Computed values

GGA-PBE predicts that tetragonal CuAgSc2 (No. 99) (remark: doubtful: it includes the strain energy of another functional's geometry) has a formation energy of -0.15 eV per atom.